Computed values

Compound, Symmetry, System, Functional, Remark, Result
Ru, P63/mmc, "jump of one solute Ni atom into a neighboring Ru vacancy, jump distance 2.64 Å, fractional displacement (0.33, 0.67, 0.5)", r2SCAN, not checked against measurements; not relaxed in its magnetic state, migration barrier 1.64 eV
W, Im-3m, "jump of one solute Re atom into a neighboring W vacancy, jump distance 2.74 Å, fractional displacement (0.5, 0.5, 0.5)", r2SCAN, not checked against measurements, migration barrier 2.03 eV
Ni5Al3, Cmmm, "jump of one host Ni atom into a neighboring Ni vacancy, Ni(2a) → Ni(4e) jump, distance 2.47 Å, fractional displacement (0.25, 0.25, 0), cell with a < b", r2SCAN, not checked against measurements, migration barrier 1.30 eV; reverse migration barrier 1.08 eV
Nb, Im-3m, "jump of one solute Ir atom into a neighboring Nb vacancy, jump distance 2.86 Å, fractional displacement (0.5, 0.5, 0.5)", r2SCAN, not checked against measurements, migration barrier 1.59 eV